A full inhibitor layer of 3-hexyne (bound by hexyne → C6H9* + ½ H2) on clean (0001) surface of cobalt (1.47 nm² supercell, coverage of 3.4 molecules/nm²) was studied in RPBE//r2SCAN+rVV10 (remark: r2SCAN+rVV10 missed its lab check on layers' densities and losses), where its layer-averaged reaction energy per molecule equals 0.13 eV and its reaction energy for refilling the vacancy left by the most weakly bound molecule equals 1.40 eV. the gas-phase reaction ZrEt4 + NH3 → ZrEt3(NH2) + C2H6 was studied in transition-state theory on PBE0-D3(BJ) (remark: not checked against measurements; the barrier from the reactants' complex may be much higher), where its log10 of the pseudo-first-order rate constant in s⁻¹ at 100 Pa of co-reactant and 200 °C equals -0.6, its log10 of the pseudo-first-order rate constant in s⁻¹ at 100 Pa of co-reactant and 300 °C equals -0.2 and its log10 of the pseudo-first-order rate constant in s⁻¹ at 100 Pa of co-reactant and 400 °C equals 0.1. Within HSE06+rVV10 on r2SCAN+rVV10 geometries, one Cr atom on free-standing graphene with a four-atom hole (one C and its three neighbours) whose 6 rim atoms each carry one H (remark: not checked against measurements; a lower path may be missing; may not be converged; leaving the opening costs more) is found to have a penetration barrier through the sheet from the landing site of 0.35 eV. Within scalar-relativistic r2SCAN, the sulfur–titanium neutral-atom pair in isolation (energy: CM frame, scattering: classical, potential: repulsive part, state: lowest found) (remark: not checked against measurements) is found to have a σ_MT(E = 100 eV) of 3.18 Å², a σ_MT(E = 300 eV) of 1.91 Å², a σ_MT(E = 1000 eV) of 0.885 Å² and a σ_MT(E = 3000 eV) of 0.391 Å². polar orthorhombic (Pca21) ZrO2 with Ce on 6.25% of the cation sites (stress-free, one quasi-random Zr30Ce2O64 cell, uniform polarization reversal with oxygen crossing the cation planes, through Pbcm) was studied in HSE06 on r2SCAN+rVV10 geometries, where its theoretical electronic band gap (at the transition state) equals 4.04 eV. Within LAK on r2SCAN geometries, an O atom (neighbours Ga at 1.84 Å (which has 4 O), Ga at 1.86 Å (4 O), Zn at 2.00 Å (4 O); H at 2.29 Å; 2.3 Å from the defect) at interstitial H (charge 0; as H on metal; nearest metals Zn at 1.9 Å, Ga at 2.2 Å, Ga at 2.8 Å, Ga at 2.9 Å and Ga at 3.0 Å) in a-Ga-Zn-O (cation ratio Ga:Zn = 5:1) (remark: a learned potential made the glass; this form is never the stable one in HSE06) is found to have a l = 0 component of the spin population in the atom's PAW augmentation sphere of 0.007 electrons and a p contribution to the atom's net spin in its projector augmented-wave (PAW) sphere of 0.081 electrons. Within B2GP-PLYP-D3(BJ)//ωB97X-D3(BJ), gaseous CrI⁻ (septet, anion of: chromium monoiodide) (remark: the quintet is spin-contaminated, so the true gap may differ much; a ground state's spin is unsure) is found to have a ΔE_elec (quintet minus septet) of 0.29 eV. An O atom (bonded to 2 In and 1 Ga; to 3 In and 1 Ga without the defect; 3.30 Å from the defect) at interstitial H (charge -1; as a hydroxyl; nearest metals Zn at 2.4 Å, Ga at 2.7 Å, In at 2.8 Å, In at 2.9 Å and Zn at 3.3 Å) in InGaZnO4 in the amorphous state was studied in HSE06 on r2SCAN geometries (remark: such values missed their lab check; a learned potential made the glass; metals trap two of the electrons, and in HSE06 such forms are almost never as stable as charge +1; includes a lasting rearrangement of the glass), where its NQCC C_Q for ¹⁷O equals 4.32 MHz.